We ran a fit to the RPA's screening (on r2SCAN's bands) on Sr2Si2H7 (P-3) and found that its screening wavenumber is 1.14 Å⁻¹.